Computed values

(110)-oriented TaPtCuZn surface (F-43m), 17.4 Å thick film by r²SCAN+D3(BJ)-ATM+SOC => work function 4.7 eV
Ag2MnF6 (C2/m) by r²SCAN => largest spin moment on one atom 2.652 μB
(10-10)-oriented SrIrRh2Ga4 surface (R-3m), 6.1 Å thick film by HSE => work function 3.8 eV
(100)-oriented MgRu2Ge2 surface (I4/mmm), 4.2 Å thick film by GGA-PBEsol => surface energy 1.7 J/m2
Sc4PdAg3 (P4/mmm) by GGA-PBEsol => calculated band gap 0.0 eV
Ca2Ni4AlGa3 (C222) by LDA => density of states within about 0.4 eV of the Fermi level 0.587 states/eV per atom
Rb2Si2Se5 (C2/c), (100) surface, 7.9 Å film by HSE (remark: doubtful: it includes the strain energy of another functional's geometry) => surface energy 0.1 J/m2
(101)-oriented Hf4FePt surface (P4/mcc), 6.3 Å thick film by r²SCAN => surface energy 2.0 J/m2
Ca2YAu3 (Cmmm), (010) surface, 7.6 Å film by GGA-PBEsol => surface energy 0.7 J/m2
Rb2MoO2S2 (C2/c) by r²SCAN => calculated band gap 2.4 eV
ScMn2Al5 (I4/mmm), neutral Al-on-Sc antisite, 32-atom cell, from the pure elements by r²SCAN => defect formation energy 2.6 eV
Ca2Cr2O5 (Cm) by HISS (remark: not the ground state) => calculated widest gap near the Fermi level 3.130 eV, calculated gap between filled and empty levels 3.130 eV, largest spin moment on one atom 2.565 μB